Simulation summary

[PBE0@PBE] c-boron nitride (110) surface, slab thickness = 9.0 Å: ionization potential (IP) = 8.0 eV
[DFT (LDA)] orthorhombic ordered SnS0.5Se0.5 (Pmc21), freestanding sheet, 3L (remark: doubtful): ionization potential (IP) = 4.7 eV
[PBE+D3(BJ)] monoclinic ordered In0.75Ga0.25Se (Cm), freestanding sheet, 2L (remark: doubtful): ionization potential (IP) = 5.7 eV
[DFT-PBE] tetragonal tin diselenide (110) surface (I-42d), slab thickness = 13.4 Å: ionization potential (IP) = 6.1 eV
[DFT-r2SCAN] beta-silicon nitride (0001) surface, slab thickness = 7.3 Å: ionization potential (IP) = 5.9 eV
[DFT-PBE] zircon-type BTaO4 (100) surface, slab thickness = 9.3 Å: ionization potential (IP) = 7.4 eV
[DFT-PBEsol] tetragonal HfSnO4 (100) surface (P-421m), slab thickness = 9.7 Å: ionization potential (IP) = 7.9 eV
[HSE06@PBE] Ga2AlPAs2 (P3m1), (11-20) surface, 8.0 Å film: ionization potential (IP) = 5.6 eV
[PBE+D3(BJ)] trigonal ordered HfS0.5Se1.5 (P-3m1), freestanding sheet, 1L nanosheet: ionization potential (IP) = 5.6 eV
[WC] orthorhombic Ti2N2O (010) surface (Cmc21), slab thickness = 12.0 Å: ionization potential (IP) = 4.4 eV
[PW91] orthorhombic ordered Zr0.5Ti0.5O2 (100) surface (Pmn21), slab thickness = 7.8 Å: ionization potential (IP) = 7.4 eV
[rev-vdW-DF2] monoclinic ordered Hf0.25Zr0.5Ti0.25Se2 (P2/m), freestanding sheet, 1L nanosheet: ionization potential (IP) = 5.6 eV